With r2SCAN, we obtain for Mn3B (Cmcm) a volume per atom of 10.8 A^3/atom.

With r²SCAN+rVV10, we obtain for CaPb2Sb2 (R-3m) a volume per atom of 32.7 A^3/atom.

With r²SCAN+U, we obtain for Ca3LaCr2Ti2O12 (P1) a volume per atom of 11.2 A^3/atom.

Calculations on Mn6C (Cmcm) with r2SCAN yield a volume per atom of 12.3 A^3/atom.